DFT results

When a Zn atom (neighbours O at 1.94, 2.08 and 2.10 Å; H at 1.60 Å; nearest metal In at 2.88 Å; 1.6 Å from the defect) at interstitial H (charge -1; as H on metal; nearest metals Zn at 1.6 Å, In at 2.0 Å, Zn at 2.5 Å, Zn at 2.5 Å and Ga at 3.0 Å) in amorphous InGaZnO₄ is calculated with HSE06 ΔSCF on r²SCAN geometries (remark: not checked against measurements; a learned potential made the glass; usually not the lowest form at this charge; without the cell's charged background, about 0.2 eV higher per unit of positive charge), the EB(Zn 2p) − ⟨EB(Zn 2p, defect-free film)⟩ is 0.23 eV.
We ran HSE06 ΔSCF on r²SCAN geometries on a Zn atom (neighbours O at 1.93, 1.95, 1.96 and 2.05 Å; nearest metal Zn at 3.02 Å; 2.3 Å from the defect) at interstitial H (charge +1; as a hydroxyl; nearest metals Zn at 2.3 Å, In at 2.6 Å, In at 2.8 Å, In at 2.9 Å and Zn at 3.2 Å) in amorphous In-Zn oxide (In:Zn = 1:2) (remark: not checked against measurements; a learned potential made the glass; without the cell's charged background, about 0.2 eV higher per unit of positive charge) and found that its EB(Zn 2p) − ⟨EB(Zn 2p, defect-free film)⟩ is -0.02 eV.
We ran r²SCAN ΔSCF on a Zn atom (neighbours O at 1.93, 2.01, 2.09 and 2.17 Å; nearest metal Zn at 2.92 Å; 2.03 Å from the defect) at an O vacancy (charge +2; the missing O was bonded to 1 In, 1 Ga and 2 Zn; nearest metals Zn at 2.0 Å, Zn at 2.3 Å, In at 2.6 Å, Ga at 2.9 Å and Ga at 3.2 Å) in amorphous In-Ga-Zn oxide (In:Ga:Zn = 5:1:3) (remark: not checked against measurements; a learned potential made the glass; includes a lasting rearrangement of the glass; without the cell's charged background, about 0.2 eV higher per unit of positive charge) and found that its EB(Zn 2p) − ⟨EB(Zn 2p, defect-free film)⟩ is 0.48 eV.
When a Zn atom (bonded to 4 O at 1.89 to 2.12 Å; 6.2 Å into the amorphous InGa3Zn2O8 from the interface) in a stack of a-HfO₂/a-InGa₃Zn₂O₈ stack is calculated with r²SCAN ΔSCF on HSE06 geometries (remark: atoms' shifts narrowly missed their lab check; one small model of the interface), the Zn 2p BE shift (reference: mean peak position inside the amorphous InGa₃Zn₂O₈ film) is 0.31 eV.
We ran HSE06 ΔSCF on a Zn atom (bonded to 3 O at 1.93 to 2.00 Å; 0.2 Å into the amorphous InGaZn4O7 from the interface) in a stack of a-Al₂O₃/a-InGaZn₄O₇ stack (remark: atoms' shifts narrowly missed their lab check; one small model of the interface) and found that its Zn 2p BE shift (reference: mean peak position inside the amorphous InGaZn₄O₇ film) is 1.29 eV.
We ran HSE06 ΔSCF on r²SCAN geometries on a Zn atom (with a share of the trapped electrons; neighbours O at 1.96, 1.99 and 2.30 Å; nearest metal Zn at 2.42 Å; 3.77 Å from the defect) at interstitial H (charge -1; as a hydroxyl; nearest metals Zn at 2.6 Å, In at 2.7 Å, In at 2.7 Å, In at 2.8 Å and Zn at 3.0 Å) in amorphous In-Ga-Zn oxide (In:Ga:Zn = 2:1:2) (remark: not checked against measurements; a learned potential made the glass; metals trap two of the electrons, and in HSE06 such forms are almost never as stable as charge +1; includes a lasting rearrangement of the glass; without the cell's charged background, about 0.2 eV higher per unit of positive charge) and found that its EB(Zn 2p) − ⟨EB(Zn 2p, defect-free film)⟩ is 0.22 eV.
When a Zn atom (with a share of the trapped electrons; neighbours O at 1.95 and 1.96 Å; H at 2.00 Å; nearest metal Zn at 2.46 Å; 1.44 Å from the defect) at an O vacancy holding one H (charge -1; as H on metal; the missing O was bonded to 4 Zn; nearest metals Zn at 1.4 Å, Zn at 1.6 Å, Zn at 1.8 Å, Zn at 2.2 Å and Zn at 3.6 Å) in amorphous Ga-Zn-O with Ga:Zn = 1:5 is calculated with r²SCAN ΔSCF (remark: not checked against measurements; a learned potential made the glass; metals trap two of the electrons, and in HSE06 such forms are almost never as stable as charge +1; without the cell's charged background, about 0.2 eV higher per unit of positive charge), the EB(Zn 2p) − ⟨EB(Zn 2p, defect-free film)⟩ is 0.26 eV.
We ran LAK ΔSCF on r²SCAN geometries on a Zn atom (neighbours O at 1.91, 1.94, 1.96 and 1.98 Å; nearest metal Zn at 2.91 Å; 2.41 Å from the defect) at interstitial H (charge +1; as a hydroxyl; nearest metals Zn at 2.4 Å, Zn at 2.4 Å, Zn at 2.5 Å, Zn at 2.9 Å and Zn at 2.9 Å) in amorphous In-Zn oxide (In:Zn = 1:3) (remark: not checked against measurements; a learned potential made the glass; without the cell's charged background, about 0.2 eV higher per unit of positive charge) and found that its EB(Zn 2p) − ⟨EB(Zn 2p, defect-free film)⟩ is 0.08 eV.
When a Zn atom (with a share of the trapped electrons; neighbours O at 1.97, 1.98 and 2.02 Å; nearest metal Zn at 2.34 Å; 3.72 Å from the defect) at interstitial H (charge -1; as a hydroxyl; nearest metals Zn at 2.4 Å, Zn at 2.5 Å, Ga at 2.8 Å, Ga at 2.9 Å and Zn at 2.9 Å) in amorphous phase of In-Ga-Zn-O with 1:3:6 cation stoichiometry is calculated with LAK ΔSCF on r²SCAN geometries (remark: not checked against measurements; a learned potential made the glass; it may ionize in a larger cell; metals trap two of the electrons, and in HSE06 such forms are almost never as stable as charge +1; without the cell's charged background, about 0.2 eV higher per unit of positive charge), the EB(Zn 2p) − ⟨EB(Zn 2p, defect-free film)⟩ is -1.17 eV.
When a Zn atom (with a share of the trapped electrons; neighbours O at 2.00, 2.02 and 2.14 Å; nearest metal Ga at 2.45 Å; 2.73 Å from the defect) at interstitial H (charge -1; as a hydroxyl; nearest metals Ga at 2.5 Å, Ga at 2.6 Å, Ga at 2.6 Å, Ga at 2.6 Å and In at 2.6 Å) in amorphous phase of In-Ga-Zn-O with 1:2:1 cation stoichiometry is calculated with LAK ΔSCF on r²SCAN geometries (remark: not checked against measurements; a learned potential made the glass; metals trap two of the electrons, and in HSE06 such forms are almost never as stable as charge +1; without the cell's charged background, about 0.2 eV higher per unit of positive charge), the EB(Zn 2p) − ⟨EB(Zn 2p, defect-free film)⟩ is -0.34 eV.
We ran LAK ΔSCF on r²SCAN geometries on a Zn atom (neighbours O at 1.96, 2.01, 2.09, 2.12 and 2.16 Å; nearest metal Zn at 2.92 Å) in amorphous In-Ga-Zn oxide (In:Ga:Zn = 4:2:3) (defect-free, quenched sample 4) (remark: not checked against measurements; a learned potential made the glass) and found that its EB(Zn 2p) − ⟨EB(Zn 2p, defect-free film)⟩ is -0.20 eV.
When the F_O defect in ZnO (zinc(II) oxide) (charge +1, atom: Zn with 3 O at 1.92 to 1.93 Å and 1 F at 2.17 Å, 2.2 Å from the defect) is calculated with r²SCAN ΔSCF (remark: such values missed their lab check, which had only other elements), the ΔEB(Zn 2p) relative to the perfect crystal is 0.98 eV, the initial-state contribution to the Zn 2p core-level shift relative to the perfect crystal is 0.94 eV and the final-state relaxation contribution to the Zn 2p BE shift from the perfect-lattice value is 0.04 eV.
We ran HSE06 ΔSCF on a Zn atom (bonded to 5 O at 1.95 to 2.22 Å; 2.0 Å into the amorphous In3GaZn2O8 from the interface) in a stack of a-Al₂O₃/a-In₃GaZn₂O₈ stack (remark: atoms' shifts narrowly missed their lab check; one small model of the interface) and found that its Zn 2p BE shift (reference: mean peak position inside the amorphous In₃GaZn₂O₈ film) is 0.61 eV.
When a Zn atom (with a share of the trapped electrons; neighbours O at 2.00, 2.01 and 2.03 Å; nearest metal Zn at 2.58 Å; 3.85 Å from the defect) at interstitial H (charge -1; as a hydroxyl; nearest metals Zn at 2.5 Å, In at 2.5 Å, Zn at 2.6 Å, Zn at 2.6 Å and In at 2.7 Å) in amorphous phase of In-Ga-Zn-O with 1:1:4 cation stoichiometry is calculated with r²SCAN ΔSCF (remark: not checked against measurements; a learned potential made the glass; it may ionize in a larger cell; metals trap two of the electrons, and in HSE06 such forms are almost never as stable as charge +1; includes a lasting rearrangement of the glass; without the cell's charged background, about 0.2 eV higher per unit of positive charge), the EB(Zn 2p) − ⟨EB(Zn 2p, defect-free film)⟩ is -0.15 eV.
We ran HSE06 ΔSCF on a Zn atom (bonded to 5 O at 1.98 to 2.30 Å; 2.7 Å from the defect's centre; 0.2 Å into the amorphous InGaZnO4 from the interface) at an O vacancy with added F (charge +1; 2.1 Å into the amorphous SiO2 from the interface) in a stack of amorphous SiO2 on amorphous InGaZnO4 (remark: atoms' shifts narrowly missed their lab check; one small model of the interface; includes a wider rearrangement of the stack; atoms move off their sites) and found that its Zn 2p chemical shift relative to the same atom in the absence of the defect is 0.61 eV.
We ran r²SCAN ΔSCF on a Zn atom (with a share of the trapped electrons; neighbours O at 2.02, 2.02 and 2.05 Å; nearest metal In at 2.71 Å; 1.7 Å from the defect) at an O vacancy (charge 0; the missing O was bonded to 2 In and 3 Zn; nearest metals Zn at 1.7 Å, In at 2.0 Å, Zn at 2.2 Å, Zn at 2.6 Å and In at 2.6 Å) in amorphous In-Zn-O with In:Zn = 1:1 (remark: not checked against measurements; a learned potential made the glass) and found that its EB(Zn 2p) − ⟨EB(Zn 2p, defect-free film)⟩ is 0.14 eV.
We ran r²SCAN ΔSCF on a Zn atom (neighbours O at 2.01, 2.03, 2.12 and 2.25 Å; H at 1.71 Å; nearest metal Zn at 2.88 Å; 1.71 Å from the defect) at an O vacancy holding two H (charge 0; as two H on metals; the missing O was bonded to 2 In and 2 Zn; nearest metals In at 2.1 Å, Zn at 2.2 Å, Zn at 2.3 Å, In at 2.3 Å and Zn at 3.3 Å) in amorphous In-Zn oxide (In:Zn = 2:1) (remark: not checked against measurements; a learned potential made the glass) and found that its EB(Zn 2p) − ⟨EB(Zn 2p, defect-free film)⟩ is 0.03 eV.
We ran LAK ΔSCF on r²SCAN geometries on a Zn atom (with a share of the trapped electrons; neighbours O at 1.88, 2.01 and 2.14 Å; nearest metal Ga at 2.44 Å; 1.4 Å from the defect) at an O vacancy (charge 0; the missing O was bonded to 1 Ga and 3 Zn; nearest metals Zn at 1.4 Å, Ga at 1.6 Å, Zn at 2.0 Å, Zn at 2.0 Å and Ga at 3.1 Å) in amorphous phase of In-Ga-Zn-O with 1:3:2 cation stoichiometry (remark: not checked against measurements; a learned potential made the glass) and found that its EB(Zn 2p) − ⟨EB(Zn 2p, defect-free film)⟩ is -0.18 eV.
When a Zn atom (bonded to 4 O at 1.90 to 2.04 Å; 2.5 Å from the defect's centre; 2.0 Å into the amorphous InGaZn4O7 from the interface) at an O vacancy with added 2 H (charge +2; 0.1 Å into the amorphous InGaZn4O7 from the interface) in a stack of amorphous HfO2 on amorphous InGaZn4O7 is calculated with PBEsol ΔSCF on HSE06 geometries (remark: atoms' shifts narrowly missed their lab check; one small model of the interface; includes a wider rearrangement of the stack), the Zn 2p chemical shift relative to the same atom in the absence of the defect is 0.37 eV, the initial-state part of the defect-induced Zn 2p BE shift (same atom, with vs. without the defect) is 0.30 eV and the contribution of final-state screening to the zinc 2p XPS shift compared with the same atom without the defect is 0.07 eV.
When a Zn atom (bonded to 4 O at 1.90 to 2.07 Å; 6.1 Å into the amorphous In3GaZn2O8 from the interface) in a stack of a-HfO₂/a-In₃GaZn₂O₈ stack is calculated with PBEsol ΔSCF on HSE06 geometries (remark: atoms' shifts narrowly missed their lab check; one small model of the interface), the Zn 2p BE shift (reference: mean peak position inside the amorphous In₃GaZn₂O₈ film) is 0.09 eV, the initial-state ΔBE(Zn 2p) vs. mean line in the a-In₃GaZn₂O₈ interior is 0.14 eV and the final-state (relaxation) component of the Zn 2p chemical shift referenced to the mean peak position inside the amorphous In₃GaZn₂O₈ is -0.05 eV.
We ran r²SCAN ΔSCF on a Zn atom (neighbours O at 1.90, 1.96, 1.97, 2.13 and 2.29 Å; nearest metal Ga at 3.16 Å) in amorphous Ga-Zn-O with Ga:Zn = 5:1 (quenched structure 2, no defects) (remark: not checked against measurements; a learned potential made the glass) and found that its EB(Zn 2p) − ⟨EB(Zn 2p, defect-free film)⟩ is -0.45 eV.
When a Zn atom (neighbours O at 1.96, 1.98, 2.03 and 2.43 Å; H at 1.68 Å; nearest metal Ga at 2.72 Å; 1.68 Å from the defect) at interstitial H (charge -1; as H on metal; nearest metals Zn at 1.7 Å, Ga at 1.7 Å, Zn at 2.9 Å, Zn at 3.0 Å and In at 3.3 Å) in amorphous phase of In-Ga-Zn-O with 1:1:2 cation stoichiometry is calculated with HSE06 ΔSCF on r²SCAN geometries (remark: not checked against measurements; a learned potential made the glass; usually not the lowest form at this charge; includes a lasting rearrangement of the glass; without the cell's charged background, about 0.2 eV higher per unit of positive charge), the EB(Zn 2p) − ⟨EB(Zn 2p, defect-free film)⟩ is -0.01 eV.